Simulation summary

1. CsMg$_{4}$SbBi$_{2}$ [No. 123]: GGA-PBEsol (remark: without LO-TO splitting) top optical phonon 263 cm⁻¹
2. BiHf$_{2}$Sb$_{3}$ [No. 42]: MACE-MPA-0 (machine-learned potential) energy of formation -0.3 eV per atom
3. ScPdGa [P-62m]: GGA-PBEsol energy of formation -0.9 eV per atom
4. Au$_{7}$Mo [No. 187]: GGA-PBEsol lowest optical phonon at the zone centre (negative if imaginary) 53.13 cm⁻¹